| crystal | case | method | remark | (+1/-1) defect level below the bottom of the conduction band [eV] |
|---|---|---|---|---|
| single Cl-for-O substitution in amorphous-phase InGaZnO4 | first shell of the O site before the defect is introduced: Ga at 1.82 Å, In at 2.10 and 2.11 Å | r2SCAN | a learned potential made the glass; not checked against measurements; one site in one model | -0.96 |